r2SCAN+rVV10 run on C3H7NO4 (Pna21) finished: me* = 4.50 m_0
DFT-r2SCAN run on monoclinic PdP3O9 (Cc) finished: me* = 6.40 m_0
r2SCAN+U+rVV10 run on trigonal CsCaCrCl6 (P312) finished: me* = 17.00 m_0
DFT-r2SCAN run on monoclinic Li4AlNbO6 (C2) finished: me* = 3.30 m_0
DFT-r2SCAN run on SrBi3CuS6 (Pmc21) finished: me* = 0.44 m_0
DFT-r2SCAN run on orthorhombic KLiBaH4 (Cmcm) finished: me* = 0.63 m_0
DFT-r2SCAN run on monoclinic RaNb2O6 (P2_1/c) finished: me* = 1.90 m_0
DFT-r2SCAN run on orthorhombic K2NiVS4 (Fddd) finished: me* = 26.00 m_0
DFT-r2SCAN run on monoclinic CaAsF5 (P2_1/c) finished: me* = 4.20 m_0
r2SCAN+rVV10 run on full-Heusler Na2TlSb finished: me* = 0.15 m_0
DFT-r2SCAN run on tetragonal MgRuTeO6 (P4_2nm) finished: me* = 6.70 m_0
DFT-r2SCAN run on monoclinic SrCa2TeO6 (P2_1/c) finished: me* = 0.53 m_0
HSE06 with spin–orbit coupling run on orthorhombic Ag2Te2O7 (Imma) finished: me* = 0.50 m_0
r2SCAN+rVV10 run on orthorhombic Rb2NaInSb2 (Ibam) finished: me* = 1.10 m_0
DFT-r2SCAN run on rhombohedral BaZn(SeO4)2 (R-3) finished: me* = 0.52 m_0
r2SCAN+rVV10 run on K3VS4 (Pnma) finished: me* = 3.00 m_0
DFT-r2SCAN run on orthorhombic Hf(CN2)2 (hafnium carbodiimide) (Pbcn) finished: me* = 1.10 m_0
r2SCAN+rVV10 run on cubic SrY2S4 (Fd-3m) finished: me* = 0.57 m_0
DFT-r2SCAN run on orthorhombic CaZnGeO4 (Cmcm) finished: me* = 0.35 m_0
DFT-r2SCAN run on Dy4Zr3O12 (P-1) finished: me* = 1.80 m_0
DFT-r2SCAN run on IrP3O9 (P-1) finished: me* = 3.20 m_0
DFT-r2SCAN run on rhombohedral Al3O3(PO4) (R3m) finished: me* = 0.44 m_0
DFT-r2SCAN run on rhombohedral Rb2Zn3RuF12 (R-3m) finished: me* = 34.00 m_0
DFT-r2SCAN run on orthorhombic CeMgN2 (Pnma) finished: me* = 11.00 m_0